First-principles data

* MoWTe4 in Cm: GGA-PBEsol (remark: doubtful) effective mass of electrons 0.45 mₑ
* ScInSi2O7 in C2: DFT-LDA effective mass of electrons 0.54 mₑ
* alpha-quartz SiO2 in P3221: DFT-LDA effective mass of electrons 0.50 mₑ [experimental value: SiO2 (amorphous): electron mass = 0.5 m_e (film, tunnelling effective mass, thermally grown thin oxide, Fowler-Nordheim tunnelling)]
* ZrHf2S6 in R-3: PBE+D3(BJ) effective mass of electrons 0.56 mₑ
* Bi2Sb2S3Te2Se in Cm, freestanding sheet, 2 layers: PBE+D3(BJ) effective mass of electrons 0.27 mₑ
* CsKTeCl6 in F-43m: rSCAN effective mass of electrons 0.69 mₑ
* PbMg2I3Br3 in Pm: TPSS effective mass of electrons 0.87 mₑ
* orthorhombic germanium monosulfide, freestanding sheet, 3 layers: rVV10 (remark: doubtful) effective mass of electrons 1.69 mₑ